Calculated properties

GGA-PBE gives Li6In5Al in P3m1 (pressure: 2.5 GPa) a ΔV/V of -5.790 %.
HSE06@PBE gives a sheet of InS an IP of 6.91 eV.
TPSS gives HfSiGeO6 in P2 an electron effective mass m* of 0.65 m₀.
GGA-PBEsol gives a sheet of BiAsN2F2 a calculated VBM–CBM gap of 2.40 eV.
SevenNet-0 (machine-learned potential) predicts that GeSc2Te4 in I-4m2 (remark: without LO-TO splitting) has a highest Γ-point phonon frequency of 175 1/cm.
GGA-PBEsol gives YSc2N3 in Immm (+0.5% uniaxial strain parallel to [100]) a longest Sc–neighbour distance in the first coordination sphere of 2.314 Å and a mean lateral strain ε_lat of -0.098 %.
DFT-LDA gives WS3 in I4/mcm (pressure: 3 GPa) a calculated VBM–CBM gap of 0.00 eV.
r²SCAN predicts that Si5C3 in Pm (+1% uniaxial strain parallel to [100]) has a longest Si–neighbour distance in the first coordination sphere of 2.065 Å and a mean lateral strain ε_lat of -0.172 %.